Simulation summary

## Sm2Ti2O5S2 in No. 139
revPBE results
remark: 4f levels left out
calculated band-gap energy: 0.90 eV
observed: band gap = 2.13 eV

## Ba6Al4(B6O13)(B6O14)(BO3)2 in No. 2
r2SCANh results
calculated band-gap energy: 6.02 eV

## TbN in Fm-3m
PBE0 results
remark: 4f levels left out
calculated band-gap energy: 1.42 eV

## Na2Zn3(SeO3)4 in C2/c, on the r2SCAN structure
PBE0 results
calculated band-gap energy: 5.87 eV

## yttrium nickel antimonide (YNiSb) in No. 216
vdW-DF3-opt2 results
calculated band-gap energy: 0.28 eV

## 1T-platinum disulphide
rVV10 results
calculated band-gap energy: 0.29 eV
observed: band gap = 0.95 eV

## K4Ge(P2S6)2 in C2/c
r2SCANh results
calculated band-gap energy: 3.24 eV
observed: K4Ge(P2S6)2 (monoclinic): band gap = 3.0 eV (single crystal)

## Pb4FeSb6S14 in P21/c
HSEsol results
calculated band-gap energy: 1.67 eV